c-BN, substitutional Cu on the B site, charge -1, spin 1/2, about Cs symmetry, nucleus: B with 4 N at 1.51 to 1.59 Å, 2.57 Å from the atom with the most spin, mean of 2 alike
functional: DFT-HSE06
quadrupole coupling eQVzz/h of ¹¹B: -0.57 MHz
field-gradient asymmetry η: 0.39
net spin on the atom (in its Voronoi cell): 0.002 electrons
net p spin on the atom (in its PAW sphere): -0.002 electrons